First-principles data

beta-Ga2O3, Mn on the Ga site (Mn_{Ga}), charge +1, spin 3/2, on the Ga site with 6 O at a mean 2.00 Å, about Cs symmetry, nucleus: Mn with 6 O at 1.87 to 1.97 Å, part of the defect and with the most spin by r2SCAN on HSE06 geometries (remark: not checked against measurements) -> nuclear quadrupole coupling constant of ⁵⁵Mn 10.4 MHz
O vacancy with 2 added H atoms near the amorphous HfO2/amorphous In2O3 interface, z = 0.0 Å into amorphous HfO2, with z = 0 at interface 1 by DFT-r2SCAN (remark: one site in one model; a lower structure may be missing; the passivant doesn't stay bonded at the defect; a nearby site is lower; a lower state of another sort isn't counted; its depth differs with its charge; not checked against measurements) -> Eb (positive = bound) vs. 2 isolated interstitial H atoms 5.4 Å into a-HfO2, EF at the VBM of a-In2O3 0.18 eV, H binding energy, positive when bound, referenced to 2 separate H_i 5.4 Å into a-HfO2, EF at mid-gap of a-In2O3 0.18 eV, binding energy (positive if bound) relative to 2 separate atoms of interstitial H 5.4 Å into the amorphous HfO2, Fermi level at the CBM of amorphous In2O3 0.18 eV